Calculated properties

r²SCAN predicts that orthorhombic InZr2SiN5 (space group Pbcn, No. 60) has a net magnetization of 0.0 μB per atom.